Compound  Space group  Case  Functional  Remark  Result
H3PO4-assisted hydrolysis of the Si-O bond of Si(C6H5)(OH)2-OSiH3 in water (cluster model of a low-k film or silane monolayer)  -  3 further explicit waters, etchant at 1 mol/L, an alternative to the lowest path found, associative path  PBE0-D3(BJ)/SMD//B3LYP-D4  this method missed its lab check  Gibbs free energy barrier at 25 °C (largest rise from the reactants or any preceding minimum) 79.1 kJ mol⁻¹
hydrogenated a-C containing 36 atom % H (C96H54 supercell)  -  reaction C=C + NH3 → C(NH2)-CH of one molecule with one C=C bond, at one 1.34 Å bond picked as typical, with the attacked C bonded to 1 H and 2 C, and the double bond's other C to 3 C at angles of 117° and 126° to the bond  rev-vdW-DF2 on r2SCAN+rVV10 geometries  not checked against measurements; the glass is a bond-switching model  initial-state energy (molecule next to the bond) referenced to the free gas and the bare glass 0.77 eV
amorphous In-Ga-Zn oxide (In:Ga:Zn = 2:3:1)  -  O atom (bonded to 1 Ga and 3 Zn; 3.12 Å from the defect) at an O vacancy holding one H (charge +1; as H on metal; the missing O was bonded to 2 Ga and 1 Zn; nearest metals Ga at 1.7 Å, Ga at 1.7 Å, Zn at 2.6 Å, Ga at 3.5 Å and Zn at 3.5 Å)  LAK on r2SCAN geometries  such values missed their lab check; a learned potential made the glass; includes a lasting rearrangement of the glass  ¹⁷O QCC (C_Q) 2.40 MHz
amorphous ternary oxide containing indium and zinc in a mole ratio of 2 to 1  -  O atom (bonded to 4 In; 2.81 Å from the defect) at an O vacancy (charge 0; the missing O was bonded to 3 In; nearest metals In at 1.3 Å, In at 1.7 Å, In at 3.4 Å, Zn at 3.5 Å and In at 3.5 Å)  r2SCAN meta-GGA  not checked against measurements; a learned potential made the glass; the structure isn't a minimum in HSE06; it may ionize in a larger cell; includes a lasting rearrangement of the glass; with the core hole its sign may differ  O 1s BE shift (initial state only) vs. mean O BE of the defect-free film -0.28 eV; initial-state chemical shift of the O 1s XPS binding energy from the same atom's defect-free value -0.22 eV
Ge(111), with one H on each top Ge atom, after adsorbing 0.8 HCl per nm²  -  1.25 nm² cell  rev-vdW-DF2//r2SCAN+rVV10  a rebuilt layer, which a real surface needn't reach; r2SCAN+rVV10 missed its lab check on level shifts  shift of the vacuum level from the unmodified surface, relative to the potential deep in the slab 0.50 eV
bare m-ZrO2(-111) surface  -  F atom (bonded to Xe, and to Zr of the surface) of intact adsorbed XeF2, coverage 0.75 per nm²  r2SCAN ΔSCF on r2SCAN+rVV10 geometries  its lab check passed, but had no case like this; at best metastable, as a reacted form is lower; less sure, as electrons probably drifted into a level that the hole pulls down  BE(F 1s) relative to E_vac of the surface prior to adsorption (single-line experimental calibration) 690.38 eV
the reaction SiBr2N(CH3)2* → SiBrN(CH3)2* + Br* on Si-terminated HfSi(210) (axes b < c < a)  -  -  harmonic transition-state theory on r2SCAN+rVV10//rev-vdW-DF2  the same calculation in rev-vdW-DF2 missed its lab check on barriers; no saddle was found on the path  log10(k_rev/s⁻¹) at 300 °C, per site at unit coverages 4.7
amorphous indium gallium zinc oxide with an atomic ratio of In:Ga:Zn = 3:2:1  -  Ga atom (bonded to 4 O; 3.72 Å from the defect) at interstitial H (charge -1; as a hydroxyl; nearest metals Ga at 2.3 Å, Zn at 2.6 Å, In at 2.7 Å, Ga at 2.7 Å and Ga at 3.0 Å)  r2SCAN meta-GGA  not checked against measurements; a learned potential made the glass; it may ionize in a larger cell; metals trap two of the electrons, and in HSE06 such forms are almost never as stable as charge +1; without the cell's charged background, about 0.2 eV higher per unit of positive charge; with the core hole its sign may differ  Ga 1s BE shift (initial state only) vs. mean Ga BE of the defect-free film 0.24 eV; initial-state chemical shift of the Ga 1s XPS binding energy from the same atom's defect-free value -0.15 eV
Ti_5 on Si(111) terminated with 1 ML CH3, counted as one CH3 per top Si atom  -  lowest form found, unreacted with the surface  rev-vdW-DF2  the same calculation in r2SCAN+rVV10 missed its lab check; may include a change of the surface itself; includes a change of depth between the clusters; rests on an intact structure that is metastable against reacting with the surface  reaction energy for dissociation into adsorbed fragments of 3 and 2 atoms 3.83 eV
the reaction N2O* → NO* + N* on Ru(0001) precovered with 2.9 tmm per nm²  -  1.02 nm² cell, tmm: trimethylenemethane  r2SCAN+rVV10//rev-vdW-DF2  not checked against measurements  reaction energy with each species adsorbed separately -2.10 eV
rutile-structured TiO2 with P-for-Ti and N-for-O substitutions (1 and 1, respectively, per 16-f.u. supercell)  -  lowest arrangement found, stress-free, space group Cm, the ideal rutile cell's axes a ≤ b, single domain at 0 K and fixed strain  DFT (PBEsol)  the same calculation in r2SCAN+rVV10 missed its lab check; the rutile cell is partly reconstructed; the rutile cell can't hold a distortion that may lower it; the cell is polar, so this may be a frozen ferroelectric's response; undoped rutile TiO2 comes out much too soft  average static permittivity ⟨εs⟩ 117; zero-frequency relative permittivity along a 73.0; static dielectric constant along b 80.7; static dielectric constant along c 199
hexagonal La2O3  -  silicon atom occupying a lanthanum lattice site, charge +1, nearly C3v symmetry, local vibrational mode: the 2nd highest of 3, mostly of atoms other than the defect's Si  r2SCAN meta-GGA  its lab check passed, but had no case like this  harmonic vibrational frequency 800 1/cm; harmonic frequency with the defect's ²⁸Si replaced by ³⁰Si 799 1/cm
amorphous ternary oxide containing indium and zinc in a mole ratio of 5 to 1  -  O atom (of a hydroxyl; neighbours Zn at 2.01 Å (which has 4 O), In at 2.17 Å (5 O); H at 0.968 Å; 0.97 Å from the defect) at interstitial H (charge +1; as a hydroxyl; nearest metals Zn at 2.4 Å, In at 2.7 Å, In at 2.8 Å, In at 3.0 Å and In at 3.5 Å)  LAK ΔSCF on r2SCAN geometries  a learned potential made the glass; without the cell's charged background, about 0.2 eV higher per unit of positive charge  oxygen 1s core-level binding energy minus its mean value in the film without defects 1.38 eV
amorphous ternary oxide containing indium and gallium in a mole ratio of 3 to 1  -  O atom (neighbours Ga at 2.02 Å (which has 5 O), In at 2.19 Å (5 O), In at 2.30 Å (6 O), In at 2.37 Å (6 O)), defect-free, quenched sample 6, 1 eV broadening, energy scale calibrated to ZnO's measured peak  r2SCAN with a full core hole  not checked against measurements; a learned potential made the glass  O K-edge absorption cross section at the 1st of 4 peaks 1.16 Mb; maximum cross-section σ_max of O K-edge absorption peak 2 of 4 0.69 Mb; absolute height of the 3rd of 4 oxygen K-edge absorption peaks 0.52 Mb; O K-edge XAS intensity at the top of peak 4 of 4 (as a cross section) 0.46 Mb
wurtzite AlN  P63mc  Sc on Al's site next to Zr on Al's site, in its lowest form at each charge  HSE06 hybrid DFT  not checked against measurements  lowest principal value of the force dipole tensor at defect charge q = -1, Fermi level at the top of the valence band (positive when it dilates the crystal) 6.6 eV; middle of the three eigenvalues of the elastic dipole P, charge state q = -1, Fermi level pinned at the VBM, P > 0 for expansion 32.7 eV; largest principal value of the elastic dipole tensor in charge state -1 with the Fermi level at the VBM (positive for lattice expansion) 32.7 eV
zinc-blende GaAs  F-43m  Ga on As's site next to Te on As's site, charge 0, spin 1/2, about Cs symmetry, nucleus: Ga with 1 Ga at 2.39 Å, 2 As at 2.44 Å and 1 Te at 2.77 Å, 2.39 Å from the atom with the most spin  HSE06 hybrid DFT  the isotropic part lacks core polarization  Fermi contact term for ⁶⁹Ga 220 MHz; ⁶⁹Ga anisotropic hyperfine parameter b (A∥ = a + 2b) 13.3 MHz